Simulation summary

compound  symmetry  method  result  measured
LiIn2SbN4  #31  r2SCAN+rVV10  computed least direct gap 1.10 eV  -
FeTiTe  #216  hybrid DFT (HSE06)  computed least direct gap 2.64 eV  -
ordered In0.5Al0.5N  #33  hybrid DFT (HSE06)  computed least direct gap 2.78 eV  In0.5Al0.5N (alloy, wurtzite, P63mc): optical gap 2.56 eV (film, sputtered on sapphire, degenerate n-type 10^20-10^21 cm-3, Burstein-Moss shifted)
ordered Sr0.5Ca0.5S  #166  hybrid DFT (HSE06)  computed least direct gap 4.09 eV; computed band gap with spin-orbit coupling 3.35 eV  -